{"formula": "Al8Fe4Mg", "sg": "I4/mmm", "xc": "r2SCAN", "saturation magnetization [T]": 0.47, "spin polarization at E_F [%]": -29}
{"formula": "Pt5NiMg4", "sg": "P4/mmm", "xc": "r2SCAN", "saturation magnetization [T]": 0.10, "spin polarization at E_F [%]": -49}